Calculated properties

compound	symmetry	functional	result
Cl5NpTl	#15	r2SCAN+U	nearest neighbours (Np–Cl) 2.55 Å; nearest neighbours (Tl–Cl) 3.19 Å
Cl5Sc	#10	r2SCAN+rVV10	nearest neighbours (Cl–Cl) 1.99 Å; nearest neighbours (Sc–Cl) 2.49 Å
AuIn2PtSr	#129	r²SCAN	nearest neighbours (Pt–In) 2.62 Å; nearest neighbours (Au–In) 2.77 Å; nearest neighbours (Sr–Au) 3.53 Å
PtSc6Se5	C2/m	r²SCAN	nearest neighbours (Pt–Sc) 2.60 Å; nearest neighbours (Sc–Se) 2.75 Å
RuC4O4 (ruthenium tetracarbonyl)	#72	r2SCAN+rVV10	nearest neighbours (C–O) 1.14 Å; nearest neighbours (Ru–C) 1.93 Å
DyRuSi	#62	r²SCAN	nearest neighbours (Ru–Si) 2.43 Å; nearest neighbours (Dy–Ru) 2.92 Å
CuGa3Sn2Y3	#189	r²SCAN	nearest neighbours (Cu–Ga) 2.67 Å; nearest neighbours (Y–Cu) 2.78 Å; nearest neighbours (Ga–Sn) 2.93 Å
BiCu2F8	I422	r²SCAN	nearest neighbours (Cu–F) 1.82 Å; nearest neighbours (Bi–F) 2.33 Å
HfSiZn2	#123	r²SCAN	nearest neighbours (Hf–Si) 2.74 Å; nearest neighbours (Zn–Zn) 2.74 Å
AgAuZn14	#38	r²SCAN	nearest neighbours (Zn–Zn) 2.64 Å; nearest neighbours (Au–Zn) 2.71 Å; nearest neighbours (Ag–Zn) 2.75 Å
Ca2Co2Sn2C	C2/m	r²SCAN	nearest neighbours (Co–C) 1.72 Å; nearest neighbours (Co–Sn) 2.52 Å; nearest neighbours (Ca–C) 2.72 Å
Pd9ScY2	#123	r²SCAN	nearest neighbours (Pd–Pd) 2.80 Å; nearest neighbours (Sc–Pd) 2.80 Å; nearest neighbours (Y–Pd) 2.87 Å